Formula; Symmetry; Method; Hydrogenic acceptor level depth E_A − E_V [meV]; Effective acceptor Bohr radius a_A [Å]; Hydrogenic donor ionization energy E_D [meV]; Donor Bohr radius [Å]; Total (electronic + ionic) dielectric constant ε_0 for screening of a point charge
GaAgTeS; No. 9; r²SCAN+rVV10; 51.13; 12.5; 15.36; 43.2; 10.8